compound  method  spacing [Å]
Ir(001) on PbWO4(101) (scheelite structure)  r²SCAN+rVV10  2.14